With PBEsol, we obtain for LiCsGeF6 in P312, trigonal (biaxially strained by -1.5% in the (0001) plane) (remark: without LO-TO splitting) a highest zone-center phonon frequency of 589 cm-1.
Calculations on mercury hafnium chloride (HgHfCl6) in R-3, rhombohedral (+1.5% [0001] uniaxial strain) with r2SCAN yield a mean transverse strain of -0.504 %.
Calculations on lithium yttrium selenide (LiYSe2) in P-3m1, trigonal with TASK yield a hole mass (harmonic mean over directions) of 0.491 m_e.
Calculations on the Nb-Ag-Pd compound Nb8AgPd3 in C2/m, monoclinic with PBEsol yield a longitudinal speed of sound in a polycrystal of 5.449 km/s, a transverse speed of sound in a polycrystal of 2.721 km/s and an elastic Debye temperature of 356.7 K.
With r2SCAN, we obtain for Rb3TeO3F3 in R3, rhombohedral (at the lattice parameters of Cs3TeO3F3) a mean distance to the nearest neighbour of 2.249 Å and a mean distance from the Rb site to its first shell of neighbours of 3.206 Å.
With r²SCAN+D3(BJ), we obtain for ordered Zr0.5Ti0.5Se2Br2 in C2, monoclinic a lowest optical phonon at the zone centre (negative if imaginary) of 56.40 cm⁻¹.
With PBEsol, we obtain for PdKRbBr3Cl in Pm, monoclinic a mean electron effective mass of 0.83 m_e.
Calculations on calcium zinc selenide (Ca2Zn3Se5) in R3m, rhombohedral with r2SCAN yield a mean electronic relative permittivity of 5.278 and a long-wavelength refractive index (mean over directions) of 2.297.
With PBEsol, we obtain for AlBi2O4F in C2/m, monoclinic a lowest optical phonon at the zone centre (negative if imaginary) of 44.25 cm⁻¹, a mean electronic relative permittivity of 4.742 and a long-wavelength refractive index (mean over directions) of 2.178.
Calculations on the Al-Ti-Pt compound AlTiPt6 in P4/mmm, tetragonal (at the lattice parameters of MgTiPt6) with r2SCAN yield a resistivity from phonons at 300 K (in the basal plane) of 33.44 μΩ cm, a resistivity from phonons at 300 K (along c) of 31.51 μΩ cm, an electron-phonon coupling constant λ of 0.294 and an electrons' mean free path at 300 K of 6.113 nm.
With HISS, we obtain for the Mg-Au-Sn compound MgAu2Sn in P4/mmm, tetragonal a density of states within about 0.2 eV of the Fermi level of 0.297 states/eV per atom.
Calculations on the Mg-Zn-Al compound MgZnAl in I4mm, tetragonal with HSE06 yield a lowest optical phonon at the zone centre (negative if imaginary) of 126.5 cm⁻¹.